{"compound": "Zr-Ag-Au-Zn compound Zr2AgAuZn2", "space_group": "P-6m2", "system": "at p = 2.5 GPa", "method": "HISS", "volume per atom [A^3/atom]": 17}